Relaxed structures from a DFT study of these cases:
- S on N's site with added H near the interface of Si3N4 on the polar faces of GaN
- S on N's site near the interface of Si3N4 on the polar faces of GaN

They can include metastable forms and reference structures, such as a clean host or a free molecule. Learned potentials proposed many of the starting structures, and made any amorphous part.

A periodic cell (Ga75H22N145SSi50, charge +1, net moment 1 μB), relaxed in r2SCAN:
293
Lattice="11.4786 0 0 -0.4415 11.4701 0 -0.2932 -0.2245 23.9293" pbc="T T T"
N 10.152 1.238 0.408
N 0.031 6.618 0.517
N 9.181 4.398 0.67
N 10.525 9.632 0.734
N 1.684 0.439 0.822
N 6.987 1.965 0.793
N 3.837 2.715 0.823
N 0.761 3.564 0.816
N 6.125 4.974 0.751
N 3.066 5.759 0.829
N 2.172 8.85 0.776
N 4.304 11.095 0.764
N 8.284 7.346 0.896
N 5.258 8.068 0.857
N 7.387 10.404 0.967
Ga 8.731 2.499 1.234
Ga 9.2 10.98 1.23
Ga 0.389 1.682 1.317
Ga 1.792 7.015 1.299
Ga 10.121 7.822 1.276
Ga 0.841 10.177 1.308
Ga 6.52 0.278 1.446
Ga 3.38 0.904 1.416
Ga 5.685 3.17 1.395
Ga 2.58 4.079 1.447
Ga 10.946 4.862 1.392
Ga 7.837 5.548 1.431
Ga 4.751 6.255 1.392
Ga 3.922 9.337 1.443
Ga 6.985 8.618 1.519
N 10.093 7.819 3.247
N 9.186 10.964 3.21
N 0.337 1.749 3.291
N 8.788 2.506 3.262
N 10.962 4.813 3.313
N 1.702 7.067 3.281
N 0.819 10.118 3.297
N 6.528 0.198 3.4
N 3.49 0.951 3.363
N 5.648 3.258 3.361
N 2.566 3.996 3.395
N 7.863 5.532 3.352
N 4.811 6.317 3.369
N 6.989 8.622 3.428
N 3.922 9.368 3.361
Ga 10.489 9.661 3.791
Ga 1.687 0.478 3.876
Ga 7.008 1.997 3.949
Ga -0.032 6.579 3.926
Ga 8.314 7.321 3.936
Ga 2.142 8.834 3.911
Ga 10.085 1.235 3.96
Ga 3.898 2.729 4.014
Ga 0.8 3.499 3.98
Ga 9.206 4.264 3.962
Ga 6.092 5.024 4.002
Ga 3.025 5.798 3.962
Ga 5.22 8.085 4.035
Ga 7.454 10.431 3.983
Ga 4.337 11.155 4.035
N 10.448 9.662 5.726
N 1.701 0.506 5.843
N 10.097 1.221 5.944
N 7.008 1.986 5.928
N 0.808 3.503 5.947
N 9.216 4.279 5.925
N 6.107 5.029 5.949
N 3.018 5.801 5.938
N -0.043 6.562 5.889
N 8.3 7.328 5.89
N 2.161 8.835 5.853
N 3.901 2.737 5.972
N 5.217 8.102 5.979
N 7.457 10.417 5.954
N 4.334 11.157 5.991
Ga 10.093 7.873 6.242
Ga 0.782 10.143 6.244
Ga 7.874 5.544 6.538
Ga 6.553 0.208 6.59
Ga 3.431 0.959 6.604
Ga 0.391 1.713 6.608
Ga 8.765 2.492 6.573
Ga 5.669 3.239 6.578
Ga 2.578 4.019 6.588
Ga 10.984 4.782 6.566
Ga 4.782 6.303 6.583
Ga 1.719 7.097 6.566
Ga 6.991 8.631 6.554
Ga 3.871 9.373 6.594
Ga 9.229 10.909 6.591
H 0.739 10.198 8.073
N 8.757 2.525 8.534
N 5.668 3.231 8.535
N 11.013 4.758 8.536
N 7.857 5.544 8.488
N 4.81 6.297 8.541
N 1.776 7.099 8.535
S 10.141 7.992 8.521
N 6.948 8.652 8.514
N 6.541 0.197 8.562
N 3.447 0.98 8.581
N 0.408 1.713 8.61
N 2.586 4.02 8.56
N 3.852 9.37 8.55
N 9.214 10.962 8.587
Ga 9.209 4.317 9.139
Ga 5.19 8.105 9.147
N 0.855 10.21 9.129
Ga 10.079 1.288 9.21
Ga 6.995 1.982 9.188
Ga 3.914 2.756 9.22
Ga 6.113 4.994 9.159
Ga 3.062 5.787 9.202
Ga 0.135 6.437 9.23
Ga 8.098 7.294 9.197
Ga 7.438 10.416 9.204
Ga 4.31 11.148 9.187
Ga 0.853 3.489 9.252
Ga 1.771 0.562 9.441
Ga 2.176 8.825 9.359
Ga 10.521 9.988 9.606
N 9.205 4.354 11.062
N 6.148 4.993 11.109
N 3.018 5.799 11.15
N -0.03 6.628 11.109
N 8.332 7.377 11.074
N 5.248 8.062 11.087
N 4.272 11.103 11.132
N 10.066 1.248 11.158
N 6.998 1.969 11.156
N 3.912 2.765 11.182
N 7.441 10.403 11.174
N 0.832 3.53 11.255
N 2.177 8.813 11.293
N 1.746 0.487 11.42
N 10.527 9.791 11.522
Ga 6.48 0.165 11.722
Ga 8.772 2.577 11.713
Ga 10.962 4.856 11.702
Ga 4.807 6.261 11.72
Ga 6.992 8.607 11.745
Ga 5.682 3.231 11.795
Ga 7.867 5.615 11.758
Ga 10.094 7.894 11.774
Ga 3.96 9.296 11.826
Ga 3.536 0.996 11.925
Ga 0.334 1.741 11.931
Ga 2.614 4.052 11.939
Ga 1.71 7.032 11.896
Ga 9.083 11.05 12.004
Ga 0.97 10.121 12.115
N 6.112 -0.026 13.547
H 3.911 1.183 13.512
H 0.099 1.561 13.452
N 8.931 2.952 13.565
N 10.794 5.184 13.618
N 5.014 6.103 13.61
N 6.989 8.274 13.618
N 8.076 5.767 13.662
N 10.002 7.79 13.656
N 2.953 4.27 13.807
N 1.411 7.11 13.793
N 4.076 8.679 13.79
N 5.589 3.147 13.861
N 9.023 -0.005 13.973
H -0.02 4.513 14.045
N 1.592 9.805 14.006
H 6.558 3.387 14.104
Si 9.145 4.565 14.114
Si 8.403 7.41 14.179
Si 5.503 7.601 14.225
H 4.278 9.606 14.198
Si -0.212 6.818 14.303
Si 4.563 4.645 14.363
H 0.447 2.65 14.48
Si 2.396 8.322 14.528
H 9.323 10.973 14.53
Si 5.55 1.311 14.554
Si 6.947 11.177 14.644
Si 8.813 1.726 14.741
N 0.555 3.392 15.176
N 7.228 1.373 15.28
Si 2.18 3.898 15.282
Si 0.901 10.592 15.285
N 1.518 0.801 15.505
N 10.673 10.633 15.69
N 3.377 2.724 15.846
N 9.199 4.314 15.776
N 4.645 0.43 15.906
N 10.09 1.83 15.922
N 5.701 7.633 15.93
N 8.475 7.855 15.874
N 6.584 10.162 15.937
N -0.385 6.777 16.04
N 4.715 4.823 16.09
Si 10.616 3.45 16.198
N 2.809 8.03 16.204
Si -0.106 0.798 16.29
Si 3.02 1.164 16.285
H 9.036 5.1 16.393
N 1.96 5.248 16.408
Si 7.042 8.58 16.458
Si 9.809 7.578 16.919
Si 4.385 7.917 16.93
N 1.293 10.027 16.92
Si 5.269 10.855 16.933
Si 4.546 3.328 16.983
H 6.421 2.039 17.056
Si 3.457 5.384 17.211
Si 0.508 5.739 17.173
Si -0.363 10.192 17.317
N 11.08 4.201 17.631
Si 2.516 9.162 17.626
N 4.254 9.567 17.551
N 5.699 2.342 17.716
H 6.815 6.036 17.843
N 2.588 1.343 17.928
N -0.145 0.313 18.009
N 10.308 8.908 17.955
N 9.4 6.425 18.101
N 4.076 6.682 18.115
N 6.862 0.11 18.176
N 3.503 3.989 18.197
N 7.093 8.757 18.164
H 2.045 0.602 18.345
N 0.611 6.738 18.601
H 8.734 2.136 18.667
Si 7.928 5.981 18.804
Si 2.672 2.722 18.933
Si 7.378 10.351 18.887
N 9.64 2.198 19.125
Si 10.062 3.877 19.066
Si 5.92 1.263 19.151
N 8.358 4.416 19.342
N 2.112 8.839 19.35
Si 10.36 0.679 19.422
Si 10.571 6.503 19.384
N 8.983 10.663 19.51
Si 6.506 8.116 19.728
Si 10.114 9.289 19.659
Si 4.285 6.265 19.836
N 4.979 -0.076 19.949
N 1.298 3.019 19.957
Si 1.613 7.258 19.952
N 3.813 2.291 20.116
N 10.932 4.97 20.085
N 5.435 4.891 20.166
N 2.572 5.848 20.276
N 7.5 6.851 20.256
N 9.904 7.763 20.327
N 4.899 7.914 20.282
N 6.643 9.746 20.32
N 6.402 2.462 20.367
Si 7.116 4.025 20.436
N 2.144 0.309 20.503
Si 1.133 4.644 20.608
N -0.025 9.881 20.614
Si 1.72 10.056 20.593
Si 4.897 3.357 20.748
Si 3.777 0.732 20.788
Si 4.785 9.728 20.803
Si 1.133 1.589 21.045
N 10.992 0.93 21.129
H -0.383 10.7 21.123
Si 8.695 7.367 21.472
H 0.173 8.228 21.526
N 0.711 7.362 21.564
N 3.142 9.87 21.681
Si 7.267 10.093 21.914
N 8.362 0.288 22.126
N 7.361 4.292 22.171
N 0.783 4.824 22.314
N 8.212 8.745 22.321
N 4.514 3.635 22.402
N 9.544 6.019 22.357
N 5.536 10.145 22.403
H 7.556 0.83 22.462
N 4.08 0.939 22.464
Si 9.799 1.264 22.475
N 1.676 2.295 22.527
N 10.121 3.036 22.5
H 5.498 6.119 22.556
Si -0.164 6.225 22.63
Si 8.968 4.39 22.823
Si 5.783 4.718 22.929
Si 4.057 10.83 22.947
Si 3.427 2.406 23.031
Si 0.382 3.348 23.024
H 10.15 9.383 23.641
H 1.951 8.621 23.683
H 7.917 7.271 23.815
H 5.005 7.883 23.766
H 6.836 10.088 23.922

A periodic cell (Ga75H22N145SSi50, charge +1, net moment 1 μB), relaxed in r2SCAN:
293
Lattice="11.4786 0 0 -0.4415 11.4701 0 -0.2932 -0.2245 23.9293" pbc="T T T"
H 7.192 10.328 0.007
N 10.159 1.237 0.432
N 0.032 6.627 0.537
N 9.182 4.401 0.675
N 1.687 0.439 0.823
N 6.991 1.968 0.796
N 3.838 2.715 0.836
N 0.763 3.562 0.828
N 6.127 4.98 0.755
N 3.061 5.771 0.848
N 2.171 8.858 0.8
N 10.534 9.638 0.763
N 4.302 11.096 0.78
N 8.298 7.355 0.916
N 5.257 8.078 0.873
N 7.405 10.412 0.991
Ga 8.736 2.5 1.239
Ga 0.402 1.678 1.346
Ga 1.793 7.03 1.329
Ga 10.132 7.839 1.319
Ga 0.846 10.186 1.343
Ga 9.22 10.98 1.277
Ga 6.523 0.28 1.446
Ga 3.371 0.904 1.446
Ga 5.688 3.173 1.398
Ga 10.948 4.866 1.395
Ga 7.841 5.554 1.435
Ga 4.752 6.261 1.398
Ga 2.582 4.085 1.453
Ga 6.988 8.623 1.525
Ga 3.916 9.341 1.474
N 0.356 1.736 3.329
N 8.793 2.507 3.264
N 10.965 4.815 3.314
N 1.708 7.093 3.318
N 10.102 7.846 3.298
N 0.825 10.127 3.322
N 9.206 10.954 3.26
N 6.531 0.2 3.401
N 3.472 0.949 3.4
N 5.65 3.259 3.362
N 2.569 4.004 3.399
N 7.868 5.537 3.356
N 4.816 6.319 3.373
N 6.988 8.624 3.433
N 3.911 9.369 3.395
Ga 7.011 1.999 3.95
Ga -0.029 6.578 3.938
Ga 8.316 7.327 3.945
Ga 10.531 9.682 3.891
Ga 1.683 0.447 3.973
Ga 10.088 1.242 3.976
Ga 3.898 2.734 4.017
Ga 0.806 3.501 3.983
Ga 9.209 4.268 3.965
Ga 6.095 5.026 4.004
Ga 3.028 5.806 3.967
Ga 5.222 8.086 4.04
Ga 2.124 8.865 3.987
Ga 7.455 10.431 3.989
Ga 4.343 11.159 4.045
N 10.516 9.693 5.85
N 7.009 1.988 5.927
N 0.814 3.501 5.946
N 9.214 4.281 5.927
N 3.021 5.806 5.941
N -0.046 6.543 5.888
N 8.304 7.333 5.895
N 2.15 8.882 5.937
N 1.687 0.447 5.957
N 10.092 1.232 5.951
N 3.899 2.742 5.971
N 6.109 5.029 5.951
N 5.224 8.096 5.981
N 7.457 10.414 5.955
N 4.347 11.163 5.994
Ga 10.101 7.872 6.257
Ga 7.875 5.547 6.542
Ga 6.561 0.211 6.593
Ga 3.447 0.965 6.611
Ga 0.383 1.724 6.615
Ga 8.76 2.499 6.577
Ga 5.67 3.239 6.58
Ga 2.579 4.023 6.592
Ga 10.983 4.773 6.568
Ga 4.784 6.3 6.587
Ga 1.715 7.095 6.575
Ga 6.995 8.629 6.559
Ga 3.898 9.378 6.599
Ga 0.805 10.139 6.608
Ga 9.214 10.924 6.598
H 0.35 8.412 7.469
N 8.75 2.525 8.535
N 5.664 3.222 8.535
N 11.011 4.739 8.535
N 7.847 5.53 8.49
N 4.813 6.287 8.543
N 1.787 7.068 8.547
S 10.097 7.931 8.544
N 6.939 8.648 8.516
N 3.866 9.37 8.545
N 6.555 0.194 8.561
N 3.469 0.978 8.57
N 0.395 1.718 8.599
N 2.587 4.012 8.56
N 0.849 10.209 8.626
N 9.209 10.964 8.577
Ga 9.207 4.312 9.143
Ga 5.18 8.097 9.146
Ga 10.073 1.286 9.203
Ga 6.994 1.978 9.19
Ga 3.91 2.747 9.221
Ga 6.107 4.978 9.164
Ga 3.071 5.774 9.212
Ga 0.142 6.408 9.232
Ga 8.055 7.276 9.214
Ga 7.446 10.407 9.205
Ga 4.325 11.145 9.179
Ga 1.756 0.492 9.303
Ga 0.856 3.477 9.253
Ga 2.131 8.869 9.251
Ga 10.614 9.983 9.449
N 10.062 1.251 11.146
N 9.201 4.351 11.064
N 6.142 4.98 11.116
N -0.037 6.612 11.104
N 8.314 7.37 11.082
N 5.241 8.051 11.082
N 4.279 11.094 11.116
N 6.996 1.964 11.158
N 3.901 2.756 11.176
N 3.016 5.797 11.155
N 2.143 8.833 11.202
N 7.437 10.399 11.172
N 1.727 0.435 11.285
N 0.834 3.521 11.251
N 10.559 9.782 11.398
Ga 6.475 0.162 11.724
Ga 8.77 2.572 11.713
Ga 10.961 4.843 11.704
Ga 4.805 6.253 11.723
Ga 10.093 7.899 11.734
Ga 6.98 8.607 11.743
Ga 5.668 3.213 11.793
Ga 7.861 5.605 11.765
Ga 3.933 9.288 11.774
Ga 3.501 0.969 11.882
Ga 0.352 1.709 11.875
Ga 2.612 4.046 11.941
Ga 1.701 7.047 11.858
Ga 9.105 11.033 11.942
Ga 0.959 10.117 12.071
H 0.196 1.506 13.406
H 3.763 1.118 13.458
N 6.109 -0.004 13.554
N 8.943 2.953 13.563
N 10.793 5.193 13.617
N 5.02 6.1 13.611
N 9.999 7.811 13.626
N 6.983 8.283 13.615
N 8.079 5.772 13.665
N 2.954 4.275 13.807
N 1.408 7.125 13.763
N 4.064 8.679 13.758
N 9.032 -0.011 13.949
N 5.583 3.131 13.872
H -0.018 4.529 14.048
N 1.581 9.813 13.979
H 6.554 3.38 14.097
Si 9.148 4.569 14.115
H 4.268 9.614 14.147
Si 8.404 7.421 14.166
Si 5.497 7.605 14.217
Si -0.215 6.835 14.282
Si 4.561 4.645 14.368
H 0.454 2.647 14.471
Si 2.392 8.331 14.507
H 9.331 10.966 14.507
Si 5.6 1.324 14.59
Si 6.96 11.169 14.632
Si 8.835 1.718 14.73
N 0.555 3.393 15.162
N 7.258 1.368 15.29
Si 2.179 3.901 15.278
Si 0.899 10.595 15.27
N 1.523 0.802 15.509
N 10.673 10.636 15.685
N 3.374 2.731 15.85
N 9.202 4.313 15.776
N 4.658 0.448 15.908
N 10.102 1.829 15.917
N 5.698 7.641 15.922
N 8.477 7.862 15.865
N 6.59 10.166 15.934
N -0.385 6.787 16.024
N 4.714 4.827 16.094
Si 10.62 3.45 16.193
N 2.809 8.036 16.186
Si -0.099 0.797 16.292
Si 3.023 1.17 16.285
H 9.042 5.099 16.393
N 1.957 5.252 16.401
Si 7.043 8.583 16.454
Si 9.809 7.581 16.912
Si 4.381 7.921 16.92
N 1.293 10.022 16.905
Si 5.274 10.858 16.931
Si 4.543 3.334 16.989
H 6.432 2.058 17.074
Si 3.451 5.388 17.211
Si 0.506 5.747 17.163
Si -0.361 10.19 17.31
N 4.252 9.572 17.542
N 11.084 4.204 17.625
Si 2.515 9.164 17.618
N 5.699 2.352 17.724
H 6.816 6.037 17.841
N 2.593 1.345 17.929
N -0.14 0.31 18.01
N 10.306 8.91 17.951
N 9.401 6.426 18.095
N 4.069 6.689 18.112
N 6.859 0.113 18.178
N 3.497 3.994 18.201
N 7.091 8.76 18.162
H 2.053 0.602 18.347
N 0.61 6.743 18.595
H 8.737 2.135 18.674
Si 7.929 5.982 18.801
Si 2.672 2.723 18.938
Si 7.377 10.354 18.889
N 9.648 2.199 19.122
Si 10.066 3.879 19.062
Si 5.916 1.265 19.158
N 8.359 4.417 19.34
N 2.112 8.843 19.346
Si 10.364 0.678 19.424
Si 10.571 6.505 19.38
N 8.983 10.665 19.51
Si 6.506 8.117 19.728
Si 10.114 9.29 19.656
Si 4.281 6.268 19.835
Si 1.61 7.261 19.95
N 4.98 -0.076 19.955
N 1.299 3.02 19.965
N 3.817 2.291 20.119
N 10.933 4.972 20.083
N 5.432 4.893 20.169
N 2.57 5.852 20.277
N 7.501 6.852 20.253
N 9.902 7.764 20.324
N 4.898 7.916 20.281
N 6.643 9.746 20.324
N 6.404 2.464 20.373
Si 7.117 4.028 20.437
N 2.145 0.311 20.508
Si 1.131 4.646 20.614
N -0.025 9.881 20.611
Si 1.72 10.057 20.593
Si 3.778 0.732 20.796
Si 4.898 3.359 20.755
Si 4.784 9.728 20.809
N 10.992 0.929 21.136
Si 1.133 1.59 21.053
H -0.384 10.698 21.123
Si 8.696 7.366 21.474
H 0.17 8.229 21.527
N 0.709 7.363 21.566
N 3.14 9.87 21.685
Si 7.265 10.089 21.921
N 8.366 0.282 22.143
N 7.363 4.297 22.173
N 0.779 4.825 22.323
N 8.21 8.74 22.327
N 4.515 3.634 22.411
N 9.548 6.021 22.363
N 5.534 10.143 22.411
H 7.562 0.825 22.482
N 4.081 0.937 22.472
Si 9.804 1.258 22.49
N 1.678 2.296 22.534
N 10.123 3.032 22.511
H 5.495 6.121 22.559
Si -0.162 6.231 22.642
Si 8.97 4.391 22.827
Si 5.784 4.721 22.933
Si 3.428 2.403 23.042
Si 0.383 3.347 23.035
Si 4.054 10.827 22.959
H 1.948 8.632 23.708
H 10.161 9.39 23.671
H 7.952 7.286 23.834
H 4.995 7.904 23.782

A periodic cell (Ga75H22N145SSi50), relaxed in r2SCAN:
293
Lattice="11.4786 0 0 -0.4415 11.4701 0 -0.2932 -0.2245 23.9293" pbc="T T T"
N 10.153 1.237 0.396
N 0.033 6.615 0.507
N 9.182 4.397 0.667
N 10.524 9.629 0.715
N 1.687 0.439 0.789
N 6.988 1.962 0.787
N 3.838 2.715 0.819
N 0.763 3.564 0.811
N 6.127 4.97 0.751
N 3.07 5.756 0.817
N 2.176 8.845 0.758
N 4.306 11.094 0.757
N 8.281 7.344 0.889
N 5.261 8.063 0.853
N 7.385 10.4 0.958
Ga 8.731 2.496 1.239
Ga 9.201 10.977 1.225
Ga 0.393 1.676 1.313
Ga 1.795 7.014 1.296
Ga 10.122 7.821 1.27
Ga 0.843 10.176 1.29
Ga 3.376 0.9 1.413
Ga 5.686 3.165 1.401
Ga 2.582 4.08 1.45
Ga 10.948 4.861 1.395
Ga 7.839 5.548 1.435
Ga 4.749 6.254 1.397
Ga 3.923 9.334 1.437
Ga 6.523 0.275 1.451
Ga 6.985 8.616 1.523
N 10.095 7.811 3.23
N 9.187 10.967 3.194
N 3.494 0.948 3.349
N 0.338 1.744 3.277
N 8.787 2.506 3.26
N 10.964 4.807 3.313
N 1.701 7.064 3.268
N 3.926 9.369 3.349
N 0.821 10.116 3.261
N 6.533 0.196 3.401
N 5.648 3.256 3.362
N 2.567 3.996 3.394
N 7.863 5.532 3.353
N 4.81 6.316 3.369
N 6.99 8.62 3.429
Ga 10.499 9.661 3.785
Ga 1.687 0.463 3.882
Ga -0.031 6.579 3.924
Ga 8.321 7.325 3.94
Ga 2.135 8.841 3.91
Ga 10.089 1.231 3.957
Ga 7.009 1.995 3.955
Ga 3.894 2.722 4.017
Ga 0.802 3.489 3.983
Ga 9.208 4.263 3.965
Ga 6.091 5.024 4.005
Ga 3.02 5.802 3.969
Ga 5.216 8.089 4.038
Ga 7.464 10.43 3.989
Ga 4.337 11.152 4.034
N 10.439 9.657 5.692
N 1.705 0.51 5.816
N 2.169 8.831 5.824
N 10.097 1.22 5.94
N 7.009 1.986 5.931
N 0.806 3.499 5.949
N 9.216 4.277 5.927
N 3.016 5.8 5.943
N -0.043 6.561 5.886
N 8.302 7.325 5.893
N 3.903 2.735 5.974
N 6.107 5.029 5.951
N 5.22 8.104 5.981
N 7.461 10.421 5.959
N 4.335 11.158 5.989
Ga 10.101 7.886 6.234
Ga 0.77 10.139 6.392
Ga 7.875 5.546 6.539
Ga 6.552 0.205 6.59
Ga 3.415 0.949 6.599
Ga 0.402 1.692 6.604
Ga 8.77 2.488 6.572
Ga 5.668 3.238 6.579
Ga 2.575 4.016 6.587
Ga 10.987 4.784 6.564
Ga 4.78 6.306 6.582
Ga 1.718 7.118 6.562
Ga 6.994 8.633 6.553
Ga 3.853 9.372 6.588
Ga 9.253 10.898 6.588
H 0.756 10.198 8.169
N 8.758 2.525 8.536
N 5.668 3.233 8.539
N 11.012 4.765 8.538
N 7.856 5.544 8.49
N 4.809 6.299 8.543
N 1.777 7.104 8.538
S 10.141 8.003 8.521
N 6.948 8.652 8.517
N 6.535 0.199 8.566
N 3.44 0.983 8.586
N 0.41 1.716 8.617
N 2.586 4.021 8.563
N 3.849 9.37 8.554
N 9.209 10.963 8.594
Ga 9.21 4.318 9.137
Ga 5.189 8.11 9.146
Ga 10.083 1.286 9.21
Ga 6.995 1.982 9.186
Ga 3.913 2.756 9.217
Ga 0.851 3.492 9.25
Ga 6.112 4.998 9.157
Ga 3.059 5.791 9.199
Ga 0.133 6.448 9.227
Ga 8.105 7.297 9.196
Ga 7.436 10.418 9.201
Ga 4.302 11.149 9.185
N 0.858 10.22 9.264
Ga 2.171 8.832 9.371
Ga 1.767 0.567 9.463
Ga 10.517 9.996 9.62
N 9.204 4.356 11.064
N 6.15 4.998 11.109
N -0.029 6.634 11.113
N 8.333 7.378 11.077
N 5.253 8.063 11.091
N 4.269 11.106 11.139
N 10.067 1.249 11.163
N 6.999 1.971 11.158
N 3.918 2.769 11.188
N 3.021 5.796 11.152
N 7.438 10.405 11.176
N 0.831 3.537 11.26
N 2.194 8.799 11.316
N 1.754 0.513 11.467
N 10.51 9.792 11.547
Ga 6.48 0.165 11.718
Ga 8.772 2.577 11.711
Ga 10.962 4.862 11.697
Ga 4.808 6.264 11.717
Ga 6.995 8.609 11.744
Ga 5.688 3.238 11.793
Ga 7.868 5.617 11.755
Ga 10.094 7.898 11.779
Ga 3.966 9.296 11.833
Ga 3.545 1.006 11.928
Ga 0.329 1.752 11.945
Ga 2.614 4.052 11.936
Ga 1.714 7.028 11.901
Ga 9.078 11.051 12.008
Ga 0.97 10.123 12.091
N 6.111 -0.038 13.545
H 3.974 1.213 13.537
H 0.054 1.591 13.463
N 8.924 2.953 13.568
N 10.793 5.181 13.62
N 5.011 6.107 13.611
N 6.99 8.274 13.622
N 8.074 5.766 13.664
N 10.002 7.784 13.664
N 2.954 4.267 13.809
N 1.413 7.102 13.802
N 4.08 8.679 13.802
N 5.593 3.159 13.858
N 9.015 0.001 13.982
H -0.021 4.51 14.039
N 1.594 9.801 14.008
H 6.56 3.395 14.106
Si 9.143 4.564 14.113
Si 8.403 7.408 14.179
Si 5.504 7.601 14.226
H 4.281 9.606 14.209
Si -0.212 6.814 14.305
Si 4.565 4.645 14.358
Si 5.52 1.305 14.53
H 0.443 2.652 14.478
Si 2.396 8.321 14.527
H 9.316 10.977 14.533
Si 6.939 11.183 14.646
Si 8.801 1.727 14.742
N 0.555 3.389 15.181
N 7.212 1.376 15.276
Si 2.181 3.896 15.281
Si 0.901 10.589 15.281
N 1.516 0.8 15.502
N 10.672 10.632 15.69
N 3.376 2.719 15.846
N 9.199 4.315 15.777
N 4.637 0.421 15.907
N 10.083 1.83 15.924
N 5.702 7.63 15.934
N 8.474 7.854 15.877
N 6.581 10.162 15.938
N -0.385 6.774 16.043
N 4.714 4.82 16.089
Si 10.614 3.449 16.197
N 2.808 8.028 16.208
Si -0.11 0.798 16.284
Si 3.017 1.159 16.285
H 9.041 5.104 16.391
N 1.96 5.244 16.41
Si 7.042 8.58 16.457
Si 9.81 7.577 16.919
Si 4.385 7.916 16.931
N 1.294 10.03 16.922
Si 5.265 10.853 16.931
H 6.412 2.028 17.042
Si 4.546 3.326 16.978
Si 3.459 5.382 17.21
Si 0.508 5.737 17.172
Si -0.362 10.194 17.316
N 11.078 4.2 17.631
Si 2.515 9.161 17.624
N 4.255 9.564 17.555
N 5.699 2.338 17.71
H 6.816 6.036 17.84
N 2.584 1.343 17.926
N -0.147 0.314 18.007
N 10.311 8.908 17.954
N 9.4 6.426 18.102
N 4.078 6.679 18.115
N 6.863 0.11 18.173
N 3.506 3.986 18.195
N 7.095 8.757 18.163
H 2.039 0.604 18.344
N 0.611 6.736 18.601
H 8.737 2.135 18.654
Si 7.927 5.982 18.802
Si 2.672 2.722 18.93
Si 7.378 10.351 18.884
Si 5.921 1.264 19.146
N 9.637 2.197 19.123
Si 10.061 3.878 19.064
N 8.356 4.416 19.339
N 2.111 8.838 19.348
Si 10.36 0.68 19.421
Si 10.571 6.503 19.384
N 8.984 10.663 19.507
Si 6.507 8.117 19.727
Si 10.114 9.29 19.658
Si 4.286 6.264 19.835
N 4.979 -0.074 19.942
N 1.296 3.019 19.951
Si 1.613 7.256 19.951
N 3.811 2.292 20.113
N 10.931 4.969 20.083
N 5.435 4.891 20.162
N 2.574 5.847 20.273
N 7.5 6.851 20.253
N 9.904 7.763 20.325
N 4.899 7.914 20.28
N 6.642 9.747 20.317
N 6.4 2.463 20.362
Si 7.116 4.025 20.435
N 2.144 0.31 20.499
Si 1.133 4.642 20.605
N -0.025 9.881 20.612
Si 1.721 10.056 20.59
Si 4.896 3.358 20.745
Si 3.777 0.733 20.785
Si 4.785 9.731 20.799
Si 1.133 1.591 21.042
N 10.992 0.931 21.124
H -0.382 10.701 21.12
Si 8.695 7.367 21.47
H 0.175 8.227 21.522
N 0.711 7.36 21.559
N 3.143 9.872 21.675
Si 7.267 10.097 21.911
N 8.36 0.291 22.118
N 7.362 4.29 22.169
N 0.784 4.824 22.308
N 8.21 8.747 22.311
N 4.515 3.635 22.398
N 9.544 6.019 22.35
N 5.535 10.149 22.395
H 7.559 0.828 22.472
N 4.082 0.94 22.458
Si 9.799 1.265 22.476
N 1.679 2.299 22.519
N 10.123 3.038 22.492
H 5.501 6.113 22.553
Si -0.163 6.224 22.629
Si 8.969 4.389 22.823
Si 5.784 4.714 22.934
Si 4.058 10.832 22.946
Si 3.428 2.406 23.03
Si 0.384 3.349 23.023
H 10.141 9.379 23.623
H 1.96 8.61 23.667
H 7.907 7.266 23.809
H 5.01 7.874 23.762
H 6.825 10.079 23.917
